According to ωB97M-V//r²SCAN+rVV10, the etch step (*Br)2(*O)2(*OH)3YBr → the surface without it + YBr3(g) (YBr3 leaving; once the site has reacted with 3 HBr) on clean bixbyite Y2O3(111) (1.94 nm^2 surface supercell) (remark: not checked against measurements) has a ΔE_rxn (to separated products) of 6.16 eV.